Crystal, Case, Theory, Length of the breaking Zn-C bond in the transition state [Å], "abs(ν_imag) at the TS, rigid slab [cm^-1]", net Bader charge of the adsorbate at the transition state [e], ZPE(TS) − ZPE(reactant state) [eV]
reaction Zn(C2H5)(acac)* → Zn(acac)* + C2H5* on Cu(111), acac: acetylacetonate, rev-vdW-DF2, 2.73, 77, -0.07, 0.00